Computed values

Formula & Case & Method & Result \\
\hline
Rh(CH$_{2}$CHCH$_{2}$)(CO)$_{2}$ + HBr → RhH(CH$_{2}$CHCH$_{2}$)Br(CO)$_{2}$ (gas phase, oxidative addition) & - & ωB97X-D3(BJ) & Hirshfeld charge on the Rh in the first reactant 0.16 e; Br-H distance (reacting bond in the second reactant) 1.42 Å; Br-H Mayer bond order (reacting bond in the second reactant) 0.99; Hirshfeld charge on the Br in the second reactant -0.10 e \\
gas-phase SiH$_{2}$Cl$_{2}$ oxidative addition to Rh(Me-amd)(CO)$_{2}$ (product Rh(Me-amd)(SiH$_{2}$Cl)Cl(CO)$_{2}$) & Me-amd: N,N'-dimethylacetamidinate & ωB97X-D3(BJ) & Hirshfeld charge on the Rh in the first reactant 0.22 e; Si-Cl distance (reacting bond in the second reactant) 2.04 Å; Si-Cl Mayer bond order (reacting bond in the second reactant) 1.18; Hirshfeld charge on the Si in the second reactant 0.35 e \\
RhCl(CO) + PH$_{3}$ → RhH(PH$_{2}$)Cl(CO) (gas phase, oxidative addition) & - & ωB97X-D3(BJ) & Hirshfeld charge on the Rh in the first reactant 0.40 e; P-H distance (reacting bond in the second reactant) 1.42 Å; P-H Mayer bond order (reacting bond in the second reactant) 0.98; Hirshfeld charge on the P in the second reactant 0.02 e \\
Rh(CH$_{2}$CHCH$_{2}$)(CO)$_{2}$ + N$_{2}$H$_{4}$ → Rh(CH$_{2}$CHCH$_{2}$)(NH$_{2}$)$_{2}$(CO)$_{2}$ (gas phase, oxidative addition) & - & ωB97X-D3(BJ) & Hirshfeld charge on the Rh in the first reactant 0.16 e; N-N distance (reacting bond in the second reactant) 1.42 Å; N-N Mayer bond order (reacting bond in the second reactant) 1.08; Hirshfeld charge on the N at the reaction site in the second reactant -0.23 e \\
the gas-phase oxidative addition RhCl(CO)2 + Cl2 → RhCl3(CO)2 & - & ωB97X-D3(BJ) & Hirshfeld charge on the Rh in the first reactant 0.27 e; Cl-Cl distance (reacting bond in the second reactant) 1.98 Å; Cl-Cl Mayer bond order (reacting bond in the second reactant) 1.10; Hirshfeld charge on the Cl at the reaction site in the second reactant 0 e \\